Computed values

r²SCAN predicts that the (100) surface of Nb14S5 (space group Pnma) (remark: on (100), with the saddle 0.44 eV below the gas) has a dissociative adsorption barrier of gas-phase H₂ (r2SCAN) of 0 eV.

r²SCAN gives a (1 0 0)-oriented surface of Sr₃VO₄N (space group P2₁/c) (remark: on (100), with the saddle 0.03 eV below the gas) a dissociative adsorption barrier of gas-phase H₂ (r2SCAN) of 0 eV.

r²SCAN gives the (001) surface of Li2Mg5Ti3O5N3F2 (space group P4mm) (remark: on the first side of (001), next to Li) a dissociative adsorption barrier of gas-phase H₂ (r2SCAN) of 2.98 eV, an E_ads(dissociated H₂, adjacent fragments, r2SCAN) of 2.51 eV and an ETS(H₂ dissociation, r²SCAN) of 2.98 eV.

r²SCAN gives a (0 1 0)-oriented surface of disilver sulfide (space group Cmcm) (remark: on (010), next to Ag and S) a dissociative adsorption barrier of gas-phase H₂ (r2SCAN) of 1.36 eV and an E_ads(dissociated H₂, adjacent fragments, r2SCAN) of 1.13 eV.